According to PBEsol, the Al-As pair (Al_Ge–As_Ge) in diamond-cubic germanium [Fd-3m] (at the measured lattice, charge 0, C3v symmetry, local vibrational mode: the highest of 2, 2-fold degenerate) has a harmonic vibrational frequency (64-site supercell, single k-point) of 377 cm⁻¹.
At the PBEsol level, the band of the O-H stretch of weakly hydrogen-bonded OH bonded to two Al (the lower in wavenumber of 2 such; one mode per cell) at the reacting site before the step O-H* + O-SiMe2(NMe2)* → (O)2SiMe2* + HNMe2 (earlier: SiMe2(NMe2)2 binds at O-H and loses NMe2 as HNMe2) on hydroxylated α-Al2O3(0001) (15.3 bridging OH/nm²) (cell covering 1.4 square nanometres) (remark: such values missed their lab check in r2SCAN+rVV10) shows a band position (harmonic approximation) of 3724 cm⁻¹.